Q: What does DFT (r2SCAN) give for decohesion between adjacent (101̄0) planes in NbLiO₃ [R3c] (LiNbO₃-type structure, cleaved across a 1.13 Å interplanar gap, O-terminated on both faces) (remark: not checked against measurements; a lower magnetic state may have been missed; a lower structure may be missing; may depend on the slab's thickness)?
A: The work of cleavage into two relaxed (1×1) surfaces is 2.39 J/m².

Q: What does HSE06 on r2SCAN geometries give for decohesion between adjacent (100) planes in AlP [F4̄3m] (5.47 Å × 5.47 Å simulation cell, separated along a stepped cut) (remark: not checked against measurements; may depend on the slab's thickness)?
A: The relaxed work of separation W_sep for the lowest-energy structure found with r2SCAN (both surfaces combined) is 2.92 J/m².

Q: What does DFT (r2SCAN) give for cleavage on the (111) plane of CdSe [F-43m] (with a stepped cut in a cell of 8.67 × 8.67 Å at 60°) (remark: not checked against measurements; may depend on the slab's thickness)?
A: The relaxed work of separation W_sep for the lowest-energy structure found with r2SCAN (both surfaces combined) is 0.958 J/m².

Task: estimate the RPBE on rescaled r2SCAN geometries result for cleavage fracture on a (100) plane decorated with Si_Mo substitutional defects in Mo [Im3̄m] (2.52 Si atoms/nm² (1 per 4 primitive surface cells), charge-neutral supercell, cleaved between atomic layers 1.58 Å apart) (remark: not checked against measurements; may be of another magnetic state).
Answer: relaxed W_sep (total for the two surfaces) 5.47 J/m²

Q: What does HSE06 on r2SCAN geometries give for cleavage on the (110) plane of ScN [Fm-3m] (with a stepped cut in a cell of 4.50 × 6.36 Å) (remark: not checked against measurements)?
A: The relaxed work of separation W_sep for the lowest-energy structure found with r2SCAN (both surfaces combined) is 4.12 J/m².

Q: What does r2SCAN+rVV10 on r2SCAN geometries give for decohesion between adjacent (101̄0) planes in Si [P6₃/mmc] (hexagonal-diamond structure, d = 2.21 Å between the planes either side of the cut) (remark: not checked against measurements)?
A: The work of cleavage into two relaxed (1×1) surfaces is 2.92 J/m², the unrelaxed cleavage energy (total for both faces) is 3.35 J/m² and the rigid-block cohesive strength estimated at the separation of maximum traction in r2SCAN is 24.0 GPa.

Q: What does HSE06 on r2SCAN geometries give for decohesion between adjacent (100) planes in BP [F4̄3m] (cleaved across a 1.13 Å interlayer gap, one face P-terminated and the other B-terminated, surface reconstruction in a 3.21 Å × 6.41 Å supercell) (remark: not checked against measurements; may depend on the slab's thickness)?
A: The relaxed work of separation W_sep for the lowest-energy structure found with r2SCAN (both surfaces combined) is 4.99 J/m².

Task: estimate the PBEsol on rescaled r2SCAN geometries result for decohesion between adjacent (111) planes in LiF [Fm3̄m] (complementary Li- and F-terminated surfaces, initial interplanar distance 1.15 Å at the cleavage plane) (remark: not checked against measurements; may be of another magnetic state; a lower structure may be missing; may depend on the slab's thickness).
Answer: work of cleavage into two relaxed (1×1) surfaces 8.67 J/m²